First-principles data

* CoPd2Fe (P4/mmm): DFT (PBE) density of states at the Fermi level 0.795 states/eV per atom, mean Fermi velocity 3.311 10⁵ m/s, spin polarisation near the Fermi level -64.58 %, largest spin moment on one atom 3.094 μB
* molybdenum mononitride (P6̄m2), at the lattice parameters of TaN: DFT (PBE) density of states at the Fermi level 0.590 states/eV per atom, mean Fermi velocity 5.899 10⁵ m/s
* cubic perovskite calcium ruthenium trioxide: DFT (PBE) density of states at the Fermi level 0.389 states/eV per atom, spin polarisation near the Fermi level -8.79 %, largest spin moment on one atom 1.388 μB
* Ti₂CGe MAX phase: LAK (remark: doubtful) density of states at the Fermi level 0.363 states/eV per atom
* A15 Mo3Ge (Pm-3n): r2SCAN meta-GGA density of states at the Fermi level 0.399 states/eV per atom
* ordered Sn₀.₅Ge₀.₅ (I4̄m2), -1% strain applied along the [110] axis: r2SCAN meta-GGA density of states at the Fermi level 0.396 states/eV per atom, mean Fermi velocity 12.94 10⁵ m/s, energy relative to the unstrained cell 0.855 meV/atom, uniaxial stress, positive in tension -1.086 GPa
* CoSb₆Te₂ (P6̄2m): r2SCAN meta-GGA (remark: doubtful) density of states at the Fermi level 0.596 states/eV per atom
* NiSiN₂ (P3m1): r2SCAN meta-GGA density of states at the Fermi level 0.547 states/eV per atom, mean Fermi velocity 2.680 10⁵ m/s
* ScGe2InTe5 (P3m1): DFT (PBE) density of states at the Fermi level 0.131 states/eV per atom
* MnNi₃ (Pm3̄m), (110) in-plane biaxial strain of -0.8%: DFT-LDA density of states at the Fermi level 1.510 states/eV per atom, mean Fermi velocity 1.922 10⁵ m/s, spin polarisation near the Fermi level 24.59 %, largest spin moment on one atom 2.681 μB, energy relative to the unstrained cell 1.851 meV/atom, mean in-plane stress, positive in tension -3.653 GPa; vs measured: unstrained MnNi3 (Pm-3m): ordered moment 3.2 μB (for Mn, ordered alloy)
* Si₂CGe (R3m): GFN1-xTB (tight binding) density of states at the Fermi level 0.123 states/eV per atom
* bcc tantalum: LDA (VWN) density of states at the Fermi level 1.297 states/eV per atom, mean Fermi velocity 6.400 10⁵ m/s
* TiSnS₂Se₂, sheet: r2SCAN meta-GGA density of states at the Fermi level 0.184 states/eV per atom
* indium bismuthide (R3̄m): r2SCAN meta-GGA density of states at the Fermi level 0.555 states/eV per atom, mean Fermi velocity 12.19 10⁵ m/s, energy relative to the F-43m structure 215.6 meV/atom
* SnCuO₂ (P4mm): LDA+SOC (remark: doubtful) density of states at the Fermi level 0.393 states/eV per atom, mean Fermi velocity 3.712 10⁵ m/s
* NbSn₂S₃Se₃ (P3m1): rev-vdW-DF2 density of states at the Fermi level 0.330 states/eV per atom
* AgIn₂N (P4/mmm): DFT (PBEsol) density of states at the Fermi level 0.380 states/eV per atom, mean Fermi velocity 3.821 10⁵ m/s
* TaCuAl₂ (I4̄m2): DFT (PBE) density of states at the Fermi level 0.718 states/eV per atom, mean Fermi velocity 3.608 10⁵ m/s
* cadmium germanium nitride (P3m1), (101̄0) in-plane biaxial strain of +2%: DFT (PBEsol) density of states at the Fermi level 0.111 states/eV per atom, energy relative to the unstrained cell 7.778 meV/atom, mean in-plane stress, positive in tension 4.615 GPa
* ordered Zr₀.₅Ti₀.₅Si (Pmc2₁): r2SCAN meta-GGA (remark: doubtful) density of states at the Fermi level 0.255 states/eV per atom
* Te (Pm-3m), -3.6% biaxial strain in the (001) plane, other dimensions held: DFT (PBEsol) (remark: doubtful) density of states at the Fermi level 0.505 states/eV per atom, energy relative to the unstrained cell 42.21 meV/atom
* B2 NiMn: DFT (PBE) density of states at the Fermi level 0.811 states/eV per atom, mean Fermi velocity 3.402 10⁵ m/s, spin polarisation near the Fermi level -65.94 %, largest spin moment on one atom 3.429 μB
* Ni₂Fe₃ (Immm): DFT (PBE) density of states at the Fermi level 0.889 states/eV per atom, spin polarisation near the Fermi level -63.99 %, largest spin moment on one atom 2.618 μB; vs measured: Fe0.6Ni0.4 (alloy, Fm-3m): ordered moment 2.44 μB (polycrystal, for Fe, 298 K, disordered, neutron scattering)
* TiGe (P4/nmm): DFT-LDA density of states at the Fermi level 0.629 states/eV per atom, mean Fermi velocity 4.413 10⁵ m/s